Computed values

According to r2SCAN meta-GGA, ScAuS2 (C2/c, #15) has a scandium electric field gradient (V_zz) of 1.60 ×10²¹ V/m², an EFG asymmetry parameter η at the Sc site of 0.43, a Sc quadrupolar coupling constant C_Q (absolute value) of 8.50 MHz, a frequency of the uppermost Sc NQR line of 1.79 MHz, a sulfur electric field gradient (V_zz) of 7.25 ×10²¹ V/m² and an EFG asymmetry parameter η at the S site of 0.09.
At the r2SCAN+rVV10 level, C20H16CoN6O10 (P-1) shows a cobalt electric field gradient (V_zz) of -10.8 ×10²¹ V/m², an EFG asymmetry parameter η at the Co site of 0.37, a Co quadrupolar coupling constant C_Q (absolute value) of 110 MHz and a frequency of the uppermost Co NQR line of 23.3 MHz.